Computed values

Calculations on a lone phosphorus adatom on monolayer MoS₂ with r²SCAN+rVV10 yield a distance to the closest S atom at the energetically most favorable site of 2.01 Å, a height above the topmost atom of the clean surface at the most stable adsorption site of 2.00 Å, a Bader charge at the lowest-energy site of 0.39 e and an abs(ms) of the adatom from Hirshfeld partitioning, lowest-energy adsorption site of 0.75 μB.